Computed values

Within DFT-r2SCAN, Au2Pb (space group Fd-3m) (-0.5% biaxial strain in the (001) plane) (remark: without LO-TO splitting) is found to have an ω$_{max}$(Γ) of 176 cm⁻¹.
trigonal Pu$_{2}$O$_{2}$S (space group P$\bar{3}$m1) was studied in optPBE-vdW (remark: without LO-TO splitting), where its ω$_{max}$(Γ) equals 387 cm⁻¹.
Within Stillinger-Weber (force field), Hg3Zn4Te7 (space group Cm) (remark: without LO-TO splitting) is found to have an ω$_{max}$(Γ) of 268 cm⁻¹.
Y2Cu4As5 (space group I4/mmm) was studied in DFT-PBEsol (remark: without LO-TO splitting), where its ω$_{max}$(Γ) equals 233 cm⁻¹.
trigonal W$_{2}$NbS$_{5}$Te (space group P3m1) was studied in HSE06+D3(BJ) (remark: without LO-TO splitting), where its ω$_{max}$(Γ) equals 452 cm⁻¹.
Within PET-OMat-S (machine-learned potential), triclinic Pt$_{7}$Mn$_{4}$ (space group P$\bar{1}$) (remark: not the ground state; without LO-TO splitting) is found to have an ω$_{max}$(Γ) of 235 cm⁻¹.
orthorhombic CsMg$_{2}$Ca$_{2}$As$_{3}$ (space group Pmmm) was studied in PET-MAD-S 1.6 (machine-learned potential) (remark: without LO-TO splitting), where its ω$_{max}$(Γ) equals 275 cm⁻¹.
Within SevenNet-l3i5+D3(BJ) (machine-learned potential), monoclinic C$_{14}$H$_{18}$Cu$_{2}$Cl$_{4}$N$_{2}$ (space group C2/m) (remark: doubtful: it relaxed to a cell whose proportions differ from the given one's by over 8%; without LO-TO splitting) is found to have an ω$_{max}$(Γ) of 3156 cm⁻¹.
Within PET-OMat-S (machine-learned potential), Y3Ni4As4 (space group Immm) (remark: without LO-TO splitting) is found to have an ω$_{max}$(Γ) of 327 cm⁻¹.
Within DFT-PBEsol, tetragonal Al$_{2}$Co$_{5}$Ni (space group I4/mmm) (remark: without LO-TO splitting) is found to have an ω$_{max}$(Γ) of 376 cm⁻¹.
SnGe2Si3N8 (space group Cc) was studied in DFT-PBEsol (remark: without LO-TO splitting), where its ω$_{max}$(Γ) equals 1004 cm⁻¹.
monoclinic C$_{2}$H$_{4}$N$_{4}$ (space group P2$_{1}$/c) (at 0.5 GPa) was studied in CHGNet 0.3.0+D3(BJ) (machine-learned potential) (remark: without LO-TO splitting), where its ω$_{max}$(Γ) equals 3069 cm⁻¹.